* alpha-quartz SiO$_2$, F-N pair ($\mathrm{F_{i}}$–$\mathrm{N_{O}}$), charge +1, spin 1/2, about C1 symmetry, nucleus: O with 2 Si at 1.58 to 1.63 Å, 2.73 Å from the atom with the most spin: DD-PBE0 on HSE06 geometries isotropic ¹⁷O hyperfine coupling a -1.43 MHz, axial ¹⁷O hyperfine coupling b (A∥ = a + 2b) -3.56 MHz, quadrupole coupling eQVzz/h of ¹⁷O -5.48 MHz, net spin on the atom (in its Voronoi cell) 0.017 electrons